Simulation summary

We ran r2SCAN ΔSCF on r2SCAN+rVV10 geometries on a surface N atom (bonded to 2 H and Al, and to In of the adsorbate; accepting an H bond from N, donating 2 H bonds to N; 0.1 Å above the adsorbate-free surface's top heavy atom) beside intact adsorbed InMe3 on AlN(101̄0) with 1 ML of NH₂ on Al and 1 ML of H on N (1 ML = one per top-layer atom of that element) (adsorption density 1.08 nm⁻²) (remark: its lab check passed, but had no case like this) and found that its core-level N 1s binding energy (from the vacuum level of the adsorbate-free surface, calibrated to one measured line) is 402.34 eV, its core-level N 1s binding-energy shift (relative to the substrate's own line) is 1.47 eV, its initial-state part of the N 1s shift (relative to the substrate's own line) is 0.71 eV and its final-state (screening) part of the N 1s shift (relative to the substrate's own line) is 0.76 eV.

We ran r²SCAN on a Ga atom (bonded to 5 O; 2.78 Å from the defect) at interstitial H (charge -1; as a hydroxyl; nearest metals In at 2.6 Å, In at 2.6 Å, In at 2.6 Å, Ga at 2.8 Å and In at 2.9 Å) in amorphous In-Ga oxide (In:Ga = 2:1) (remark: not checked against measurements; a learned potential made the glass; it may ionize in a larger cell; metals trap two of the electrons, and in HSE06 such forms are almost never as stable as charge +1; without the cell's charged background, about 0.2 eV higher per unit of positive charge; with the core hole its sign may differ) and found that its initial-state Ga 1s binding-energy shift (relative to its element's mean in the defect-free film) is -0.35 eV and its initial-state Ga 1s binding-energy shift (relative to the same atom without the defect) is -0.48 eV.

We ran HSE06 on r2SCAN geometries on an O atom (bonded to 3 Ga; 3.43 Å from the defect) (the lower in coupling of 2 such) at interstitial H (charge -1; as H on metal; nearest metals Ga at 1.7 Å, Ga at 1.8 Å, Ga at 2.6 Å, Ga at 2.9 Å and Ga at 3.2 Å) in amorphous Ga2O3 (remark: such values missed their lab check; a learned potential made the glass; usually not the lowest form at this charge) and found that its quadrupole coupling C_Q of ¹⁷O is 4.17 MHz.

We ran ωB97M-V/SMD//B3LYP-D4 with no outer waters on the aqueous conversion of [Sn(H3SiO4)(OH)(H2O)2] (seesaw, singlet, ligand bound by 1 O, protonated at O ×3) to [Sn(H3SiO4)(OH)(H2O)] (trigonal pyramidal, singlet, ligand bound by 1 O, protonated at O ×3) (balanced by liquid water; ligand, in any protonation state: silicate) (remark: not checked against measurements) and found that its standard Gibbs energy change at 25 °C is -8.2 kJ/mol.

When an In atom (with a share of the trapped electrons; neighbours O at 2.12, 2.17 and 2.22 Å; H at 2.22 Å; nearest metal In at 2.92 Å; 1.65 Å from the defect) at an O vacancy holding one H (charge -1; as H on metal; the missing O was bonded to 3 In; nearest metals In at 1.7 Å, In at 1.7 Å, In at 2.2 Å, Zn at 3.1 Å and Zn at 3.3 Å) in InGaZnO₄ in a low-density amorphous state at 4.75 g/cm³ is calculated with HSE06 ΔSCF on r2SCAN geometries (remark: not checked against measurements; a learned potential made the glass; it may ionize in a larger cell; metals trap two of the electrons, and in HSE06 such forms are almost never as stable as charge +1; without the cell's charged background, about 0.2 eV higher per unit of positive charge), the core-level In 3d binding-energy shift (relative to its element's mean in the defect-free film) is -0.83 eV.

When the aqueous conversion of [Sn(C6H4O2)(OH)]⁻ (distorted trigonal pyramidal, singlet, ligand bound by 2 phenolic O) to [Sn(C6H5O2)(OH)2]⁻ (trigonal pyramidal, singlet, ligand bound by 1 phenolic O, protonated at phenolic O) (balanced by liquid water; ligand, in any protonation state: catecholate) is calculated with PBE0-D3(BJ)/SMD//B3LYP-D4 with no outer waters (remark: not checked against measurements), the standard Gibbs energy change at 25 °C is 29.2 kJ/mol.

When a Hf_Mg center in MgSe₈Zn₇ (F4̄3m, cubic) (ordered alloy, chemical potentials referenced to the elemental phases) is calculated with HSE (remark: a hybrid suits this metal reservoir poorly; not checked against measurements), the formation energy with Fermi level in mid gap is 1.01 eV, the most stable charge with Fermi level in mid gap is 2 e, the formation energy with Fermi level at valence band top (charge +2) is -1.49 eV and the formation energy with Fermi level at valence band top (charge +1) is 0.33 eV.

We ran PBE0-D3(BJ)//ωB97X-D3(BJ) on the formation of Ir(CO)₄ and OH from IrH(CO)₄ and a free O atom via gas-phase abstraction (remark: the same calculation in ωB97M-V missed its lab check on activation energies; strong spin-orbit coupling is left out) and found that its activation enthalpy at 298 K (from separated reactants, triplet path) is -11.4 kJ/mol.

When the reaction AlH2(iPr-amd)* → AlH2* + iPr-amd* on Al-terminated NiAl(100) (iPr-amd: N,N'-diisopropylacetamidinate) is calculated with optB88-vdW//rev-vdW-DF2 (remark: this method puts whole depositions too far uphill), the reaction energy (each species adsorbed separately) is -0.18 eV.

When the reaction Al(CH3CH(CH2)CH3)3* → Al(CH3CH(CH2)CH3)2* + CH3CH(CH2)CH3* on Al-terminated RuAl(100) precovered with 1.9 (EtCp) per nm² (cell cross-section 1.61 nm^2) is calculated with harmonic transition-state theory on rev-vdW-DF2 (remark: this method missed its lab check on clean surfaces' barriers; counts from the reactant's rearranged layer; the top may be too high, as its layer is in a higher form than the reactant's; the search may have missed a lower arrangement of the layer; any barrier to entering the layer is left out; may be too fast, as any rise to the separated fragments isn't counted), the log10 of the reaction probability per collision from the gas (300 °C, if the layer doesn't block it) is -6.2.

When Ir_2 cluster on the clean m-ZrO₂(1̄11) surface (most stable of the structures adsorbed flat) is calculated with r2SCAN+rVV10, the shortest Ir-Ir distance within the cluster is 2.34 Å, the shortest distance to a surface O atom is 2.05 Å, the net Bader charge on the cluster is -0.07 e, the net Hirshfeld spin moment on the cluster is 1.8 μB and the adhesion energy against the free cluster frozen in this shape (positive if bound) is 4.59 eV.

We ran rev-vdW-DF2 on the reaction MoH2Cp2(g) + 2 SiH3CH3(g) → MoSi2(s) + CpH(g) + 7/2 C2H2(g) + 11/2 H2(g) (remark: this method missed its lab check, putting depositions too far uphill) and found that its electronic reaction energy is 7.67 eV, its reaction free energy with each gas at 1 bar (200 °C) is 2.47 eV, its reaction free energy with each gas at 1 bar (300 °C) is 1.53 eV and its reaction free energy with each gas at 1 bar (400 °C) is 0.59 eV.

We ran B3LYP-D4/C-PCM with no outer waters on [Sn(C₆H₅O₇)(OH)₃]²⁻(aq) (octahedral, singlet, ligand bound by 1 alcohol O and 2 carboxyl O, protonated at carboxyl O; ligand, in any protonation state: citrate) and found that its bond length from Sn to the ligand's alcohol O is 2.082 Å, its bond length from Sn to the ligand's carboxyl O is 2.178 Å, its shortest bond length from Sn to hydroxide is 2.034 Å and its longest bond length from Sn to hydroxide is 2.044 Å.

We ran RPBE ΔSCF on r2SCAN+rVV10 geometries on a surface Co atom (bonded to 9 Co, and to C and Mo of the adsorbate; 0.1 Å above the adsorbate-free surface's top heavy atom; one of 3 alike) beside the adsorbed product of the step Mo(CO)6 → Mo(CO)5* + CO* on adsorbate-free Co(0001) (adsorption density 1.19 nm⁻²) (remark: its lab check passed, but had no case like this; its calibration, in a metal, may not carry over; the product may have lower forms; about the mean of a spin-split line) and found that its core-level Co 2p3/2 binding energy (from the Fermi level, calibrated to one measured line) is 778.18 eV.

When SiHCl₃* → SiHCl₂* + Cl* on Mo₃Si(110), Si-terminated, 3.7 PF₃ nm⁻² precoverage (cell cross-section 1.35 nm^2) is calculated with harmonic transition-state theory on optB88-vdW//rev-vdW-DF2 (remark: the same calculation in rev-vdW-DF2 missed its lab check on clean surfaces' barriers; a lower path, on which other bonds change too, may exist), the log10 of the forward rate constant in s⁻¹ (200 °C) is 4.3, the log10 of the forward rate constant in s⁻¹ (300 °C) is 5.6, the log10 of the forward rate constant in s⁻¹ (400 °C) is 6.6 and the log10 of the backward rate constant in s⁻¹ (300 °C, per site at unit coverages) is 4.3.

We ran LAK on r2SCAN geometries on Zn-doped GaSb (F-43m, 6.25% of Ga sites substituted, 1.1×10²¹ cm⁻³) (without spin-orbit coupling, r2SCAN+rVV10 cell size and shape kept as before doping, periodically spaced neutral dopants) (remark: not checked against measurements) and found that its dopant scattering potential for holes (rms matrix element times cell volume, between states 0.73 Å⁻¹ apart and 0.32 eV from the band edge) is 69 eV Å³.

We ran r²SCAN on an O atom (bonded to 1 In, 1 Ga and 2 Zn; to 1 In and 3 Zn without the defect; 3.43 Å from the defect) at an O vacancy (charge 0; the missing O was bonded to 4 Zn; nearest metals Zn at 1.6 Å, Zn at 1.6 Å, Zn at 1.7 Å, Zn at 2.1 Å and Ga at 3.5 Å) in a-InGaZnO (In:Ga:Zn = 5:1:6) (remark: such values missed their lab check; a learned potential made the glass) and found that its quadrupole coupling C_Q of ¹⁷O is 2.52 MHz and its field-gradient asymmetry η is 0.69.

When a C atom (bonded to 2 H and 2 C) of intact adsorbed CpH on bare Mo(110) (coverage 0.89 per nm²) is calculated with r2SCAN ΔSCF on r2SCAN+rVV10 geometries (remark: its lab check passed, but had no case like this), the core-level C 1s binding energy (from the Fermi level, calibrated to one measured line) is 284.90 eV.

When solid Ga(CH2SiMe3)3 (CH2SiMe3 has SMILES C[Si](C)(C)[CH2-]) (molecular crystal, space group P-1, 2 formula units per primitive cell, hypothetical packing copied from the In analogue) is calculated with PBE0-D4//rev-vdW-DF2 (remark: the same calculation in rev-vdW-DF2 missed its lab check on differences between like compounds), the sublimation enthalpy at 298 K is 93.3 kJ/mol.

When an unsupported nanowire of diameter 1.09 nm with its axis along [110], made of Al₃Ru₂ (I4/mmm, tetragonal) (Al₁₈Ru₁₂ per period, 30 atoms in total) is calculated with RPBE on rescaled r2SCAN geometries (remark: this method missed its lab check on elements' work functions), the work function is 4.02 eV.

When HF attack in aqueous solution that breaks the Si–Si bond of the silicon model compound SiH₃-SiH₃ (1 extra explicit H2O, 1 M etchant, direct path, no adduct) is calculated with ωB97M-V/SMD//B3LYP-D4 (remark: this method missed its lab check; a structure keeps a stray imaginary mode), the Gibbs energy barrier at 25 °C (largest rise from the reactants or any minimum reached first) is 146.4 kJ/mol, the log10 of the Eyring rate per bond in s⁻¹ (25 °C, 1 mol/L of etchant) is -12.8 and the log10 of the second-order Eyring rate constant per bond in L mol⁻¹ s⁻¹ (25 °C, dilute limit) is -12.8.

When Ba_Hf-V_O in monoclinic HfO₂ (defect charge 0, O site with CN = 3, host d(O–Hf) = 2.04–2.14 Å) is calculated with r²SCAN (remark: such values missed their lab check), the initial-state O 1s binding-energy shift from the perfect crystal (one atom 4.8 Å from the defect's centre) is 0.62 eV.

We ran r2SCAN ΔSCF on an O atom (neighbours Ga at 1.84 Å (which has 4 O), Ga at 1.86 Å (4 O), In at 2.16 Å (5 O); 3.61 Å from the defect) at an O vacancy (charge +2; the missing O was bonded to 1 In and 2 Ga; nearest metals Ga at 1.8 Å, In at 1.9 Å, Ga at 2.9 Å, Ga at 3.2 Å and In at 3.7 Å) in amorphous ternary oxide containing indium and gallium in a mole ratio of 1 to 1 (remark: not checked against measurements; a learned potential made the glass; without the cell's charged background, about 0.2 eV higher per unit of positive charge) and found that its core-level O 1s binding-energy shift (relative to its element's mean in the defect-free film) is 0.57 eV.

We ran harmonic transition-state theory on RPBE//rev-vdW-DF2 on the reaction Rh(cod)(Cp)* → Rh(cyclo[CH2CH2CHCHCH2CHCHCH])(Cp)* + H* on Rh(211) precovered with 7.3 CO per nm² (1.78 nm² cell, cod: 1,5-cyclooctadiene) (remark: an adsorbate's ring lies on the surface, and has nearly left its metal; the barrier may be far too high, as the path may not begin at the reactant's lowest pose; may be too fast, as any rise to the separated fragments isn't counted; the reactant is unbound in this method, so this means little) and found that its log10 of the forward rate constant in s⁻¹ (200 °C) is -6.2, its log10 of the forward rate constant in s⁻¹ (300 °C) is -3.0 and its log10 of the forward rate constant in s⁻¹ (400 °C) is -0.7.

When Sb on Ga's site in zinc-blende GaAs (F-43m) (net spin 0 μB at charge +2 and 1 μB at charge +1) is calculated with HSE (remark: from an extrapolated curve; such barriers missed their lab check, and real ones can be far lower), the classical capture barrier from the configuration-coordinate curves (electron capture at charge +2) is 0.26 eV.

When an O atom (bonded to 4 In at 2.13 to 2.28 Å) in amorphous ternary oxide containing indium and zinc in a mole ratio of 2 to 1 (pristine structure from quench run 5) is calculated with HSE06 on r2SCAN geometries (remark: such values missed their lab check; a learned potential made the glass), the quadrupole coupling C_Q of ¹⁷O is 2.45 MHz.

We ran PBEsol (partly with r2SCAN force constants) + T-matrix on Cu on C's site in C (Fd-3m) (charge -1, 2 unpaired electrons) (remark: not checked against measurements; leaves out scattering by the defect's spin or reorientation; rough, as its spin state depends on the k-points) and found that its lowest resonant phonon-scattering frequency (sharp or broad, from the scattering phase shifts) is 5.9 THz.

We ran r2SCAN on HSE06 geometries on F on O's site next to Mg on Al's site in θ-Al2O3 (C2/m) (charge -1, spin 1/2, on the O site with 3 Al at a mean 1.83 Å and the Al site with 6 O at a mean 1.93 Å, about C1 symmetry, nucleus: O with 3 Al at 1.77 to 1.80 Å, 1.77 Å from the atom with the most spin) (remark: this charge is never the stable one; in a test radical the isotropic part was over 25% off the all-electron value) and found that its isotropic ¹⁷O hyperfine coupling a is -162 MHz and its axial ¹⁷O hyperfine coupling b (A∥ = a + 2b) is -11.9 MHz.

When an O atom (bonded to 1 In and 2 Ga; 3.82 Å from the defect) at an O vacancy holding one H (charge +1; as H on metal; the missing O was bonded to 3 In; nearest metals In at 2.0 Å, In at 2.1 Å, In at 2.4 Å, Ga at 3.1 Å and Zn at 3.3 Å) in amorphous In-Ga-Zn oxide (In:Ga:Zn = 2:3:1) is calculated with HSE06 on r2SCAN geometries (remark: such values missed their lab check; a learned potential made the glass; the sign means little, as η is near 1), the quadrupole coupling C_Q of ¹⁷O is -5.58 MHz.

When an O atom (neighbours Ga at 1.83 Å (which has 4 O), Ga at 1.86 Å (4 O), Ga at 1.94 Å (3 O); 3.0 Å from the defect) at an O vacancy (charge 0; the missing O was bonded to 1 In and 2 Ga; nearest metals Ga at 1.6 Å, Ga at 1.7 Å, In at 2.2 Å, In at 3.3 Å and Ga at 3.5 Å) in amorphous ternary oxide containing indium and gallium in a mole ratio of 1 to 2 (1 eV broadening, energies calibrated against the measured ZnO peak) is calculated with r2SCAN with half a core hole (remark: not checked against measurements; a learned potential made the glass), the peak cross-section of the O K-edge absorption (1st of 3 peaks) is 1.28 Mb, the peak cross-section of the O K-edge absorption (2nd of 3 peaks) is 1.07 Mb and the peak cross-section of the O K-edge absorption (3rd of 3 peaks) is 0.55 Mb.

When the loss of one H atom from adsorbed (CH₃)₃CNH₂ to the Ir(111) surface, leaving CH₃C(CH₂)(CH₃)NH₂* and H*, at a CH₂CHCH₂ precoverage of 2.9 per nm² (cell cross-section 1.03 nm^2) is calculated with harmonic transition-state theory on r2SCAN+rVV10//rev-vdW-DF2 (remark: the same calculation in rev-vdW-DF2 missed its lab check on clean surfaces' barriers; may be too fast, as any rise to the separated fragments isn't counted), the log10 of the forward rate constant in s⁻¹ (200 °C) is 6.6, the log10 of the forward rate constant in s⁻¹ (300 °C) is 7.6 and the log10 of the forward rate constant in s⁻¹ (400 °C) is 8.3.

When the reaction Ru(CH2CHCH2)2(cod)* → Ru(CH2CHCH2)(CH2CHCH)(cod)* + H* on Ru(0001) precovered with 10.1 H per nm² (1.59 nm² cell, cod: 1,5-cyclooctadiene) is calculated with harmonic transition-state theory on optB88-vdW//rev-vdW-DF2 (remark: the same calculation in rev-vdW-DF2 missed its lab check on clean surfaces' barriers; the search may have missed a lower arrangement of the layer; the barrier may be too low, as DFT didn't follow the whole path; any barrier to entering the layer is left out; may be too fast, as any rise to the separated fragments isn't counted), the log10 of the reaction probability per collision from the gas (300 °C, if the layer doesn't block it) is 0.0.